Simulation summary

At the a mean-field microkinetic model on rev-vdW-DF2 (worse than guessing on published processes) level, thermal ALD of Ru on Ru(0001) from Ru(chd)(CO)3, then NH3, then H2 (doses: 10 Pa for 2 s then 100 Pa for 10 s then 100 Pa for 10 s, with 5 s purges, chd: 1,3-cyclohexadiene) (remark: this model missed its lab check; the model has no sink for the precursor's carbon, so any that stays limits growth; by-products leave only because the model's crowding weakens their binding; unlimited, CVD-like growth from an endless supply of gas, with solid C favoured) shows a net Ru growth per cycle (200 °C) of 960 atoms/nm², a net Ru growth per cycle (300 °C) of 48000 atoms/nm² and a net Ru growth per cycle (400 °C) of 120000 atoms/nm².

According to B2GP-PLYP-D3(BJ)//ωB97X-D3(BJ), Cl⁺ fragment ion production via e⁻ + WOCl4(AsH3) → WOCl3(AsH3) + Cl⁺ + 2e⁻ in the gas phase (remark: not checked against measurements) has a thermochemical threshold energy at 0 K of 15.57 eV.

According to r2SCAN on r2SCAN+rVV10 geometries, one He atom in amorphous TiO2 (at one cell's lowest site, centred 2.41 Å from the nearest atom of the undisturbed glass, closest contact He to O 2.46 Å) (remark: not checked against measurements; a learned potential made the glass) has a solution energy (from the free gas, negative if bound) of 0.19 eV.

At the HSE06 level, a substitutional C impurity at the O site (C(O)) in β-Ga2O3 (C2/m) (charge +3, spin 1/2, on the O site with 3 Ga at a mean 1.91 Å, about C1 symmetry, nucleus: C with 2 O at 1.37 to 1.40 Å and 1 Ga at 2.01 Å, part of the defect and with the most spin) (remark: this charge is never the stable one) shows an isotropic ¹³C hyperfine coupling a of 125 MHz, an axial ¹³C hyperfine coupling b (A∥ = a + 2b) of 69.3 MHz, a net spin on the atom (in its Voronoi cell) of 0.648 electrons, a net s spin on the atom (in its PAW sphere) of 0.029 electrons and a net p spin on the atom (in its PAW sphere) of 0.353 electrons.